DFT results

the interface of GaAs0.625Sb0.375 with Cd0.5Mg0.5S0.3125Se0.6875 (substrate: Hg0.1875Cd0.8125S(110)) was studied in HSE06 with spin–orbit coupling, where its hole barrier from the first layer into the second equals 1.73 eV, its calculated first layer's gap equals 0.630 eV and its calculated second layer's gap equals 2.49 eV.

a film of Cs2S(100) [Pnma] on Cu2ZnSnS4(100) [I-4], fit 2 was studied in r2SCAN+rVV10 with HSE06 band edges, where its valence offset (film less substrate) equals 0.169 eV and its conduction offset (film less substrate) equals 2.06 eV.

Within HSE06 with r2SCAN's spin-orbit shift, MoSSe on MoTeSe is found to have a calculated lower sheet's gap of 1.59 eV and a calculated upper sheet's gap of 1.94 eV.

NbP(101) [I41md] on CaCO3(21-34) [R-3c] was studied in r2SCAN+rVV10 (remark: this method failed a lab check: work of separation), where its work of separation equals 0.923 J/m².